Computed values

Within PBE0-D3(BJ) on r²SCAN+rVV10 geometries, the reaction Si-O + CH3OH → Si-OCH3 + H-O of one molecule with one Si-O bond in HfSiO$_4$ with an amorphous structure (at one 1.6 Å bond picked for a low transition state, with the attacked Si bonded to 4 O, and the leaving O to 2 Si at an angle of 130° to the bond) (remark: a learned potential made the glass; the molecule splits at another bond first; the attacked bond doesn't fully break) is found to have a calculated supercell band gap at Γ in the product state of 6.85 eV.
Within hybrid DFT (HSE06), a gallium–phosphorus defect pair (Ga$_{\mathrm{i}}$–P$_{\mathrm{N}}$) in hexagonal gallium mononitride (net spin 0 μB at charge +3 and 1 μB at charge +2, in a metastable form at charge +3) (remark: one charge is never the lowest (negative U); such values missed their lab check) is found to have a luminescence band width at 0 K for capture of an electron by the defect with charge +3 of 0.32 eV and a 0 K emission peak width (FWHM) for capture of a VBM hole by the +2 charge state of 0.36 eV.
Within DD-RSH-CAM + a hydrogenic model with r²SCAN's band mass, Sn on Ga's site in Ga7AlAs8 (F-43m) (an ordered alloy, on the 4a site with 4 As neighbours at a mean 2.46 Å) (remark: spin-orbit coupling matters here, and is left out; this method missed its lab check) is found to have an E(+/0) - E$_{VBM}$ of 1.71 eV and an E$_{CBM}$ - E(+/0) of 0.00 eV.
Aluminum on the yttrium site (Al$_{\mathrm{Y}}$) in cubic yttrium sesquioxide (charge +1, spin 1/2, on the Y site with 6 O at a mean 2.28 Å, about C1 symmetry, nucleus: O with 3 Y at 2.23 to 2.34 Å, with the most spin) was studied in hybrid DFT (HSE06), where its principal component of A(¹⁷O) with the smallest absolute value equals 77.2 MHz, its ¹⁷O principal hyperfine coupling constant (middle by magnitude) equals 78.6 MHz, its principal component of A(¹⁷O) with the largest absolute value equals -282 MHz and its core contribution to the ¹⁷O Fermi contact term equals 102 MHz.
Within r²SCAN+rVV10, Ca$_5$Hf$_4$O$_{13}$ in the Ruddlesden-Popper structure (stress-free, space group Cmc21) (remark: not checked against measurements) is found to have a mean calcium–ligand distance of 2.410 Å, a min. Ca bond length of 2.250 Å, a Ca effective coordination number of 6, a maximum displacement of calcium atoms from their ideal sites of 0.41 Å, a mean hafnium–ligand distance of 2.080 Å and a min. Hf bond length of 2.058 Å.
an O vacancy with 2 N in place of 2 O beside it near the interface of amorphous SiO2 on amorphous InGaZnO4 (1.6 Å into the amorphous SiO2 from interface 1) was studied in hybrid DFT (HSE06) (remark: one site in one model; this method missed its lab check), where its A$_{iso}$(14N) of the atom with the highest spin population, q = +5 equals 10.0 MHz.
Within DFT (PBEsol), the band of the O-H stretch of weakly hydrogen-bonded OH2 bonded to Y (one mode per cell) at the reacting site after the step Y-O-H* + HfCl4 → Y-O-HfCl3* + HCl (earlier: YCp3 binds at O-H and loses Cp as CpH, then H2O replaces the grafted group's Cp with OH, releasing CpH (twice)) on α-cristobalite SiO$_2$(101) surface with 4.9 single silanol groups per nm² (1.6 nm² cell) (remark: such values missed their lab check in r2SCAN+rVV10; another conformer than in r2SCAN+rVV10; one OH had gained or lost an atom beforehand, which the equation doesn't show; the product may have lower forms) is found to have a harmonic vibrational frequency of 3627 cm-1.
Within optB88-vdW//rev-vdW-DF2, SiH$_3$CH$_3$* → CH$_3$* + SiH$_3$* on tetragonal WSi$_2$(112) (Si-terminated) with 4.0 N(CH$_3$)$_2$/nm² preadsorbed (1.24 nm² cell) (remark: not checked against measurements) is found to have a reaction energy with each species adsorbed separately of -0.44 eV.